Computed values

Formula & Case & Theory & Remark & ¹⁷O C_Q [MHz] \\
\hline
a-InGaZnO$_4$ (cooling rate 270 K/ps) & O atom (bonded to 2 In, 1 Ga and 1 Zn at 1.90 to 2.28 Å), defect-free, melt-quenched sample 8 & LAK on r²SCAN geometries & such values missed their lab check; a learned potential made the glass & 1.23 \\